TaRuAgCo (Pmmm) / PET-OMat-S (machine-learned potential) / Hill shear modulus 103.8 GPa / isotropic Young's modulus in the Voigt–Reuss–Hill (VRH) scheme 265.7 GPa / ν_VRH 0.280 / polycrystalline longitudinal sound velocity 5.168 km/s / isotropic aggregate V_S 2.856 km/s / Debye characteristic temperature from elastic data 387.2 K